DFT results

With GGA-PBEsol, we obtain for Hf₂NbN₃ [Cmmm] an energy per atom referenced to the I4/mmm atomic arrangement of 7.673 meV atom⁻¹.